## monoclinic WMoS2Se2 (Cm, monoclinic), 2D sheet, 1 layer thick
MACE-MPA-0+D3(BJ) (machine-learned potential) results
cleavage energy Ecl: 0.51 J/m2

## hexagonal GaTe (P63/mmc), sheet, 3 layers
DFT-LDA results
cleavage energy Ecl: 0.15 J/m2

## tetragonal CdTeMoO6 (P-42_1m, tetragonal), 2D sheet, 2 ML
PET-MAD-S 1.6+D3(BJ) (machine-learned potential) results
cleavage energy Ecl: 0.60 J/m2

## Sn2S3Se (Cm), sheet, 1 layer
PBE+D3(BJ) results
cleavage energy Ecl: 0.33 J/m2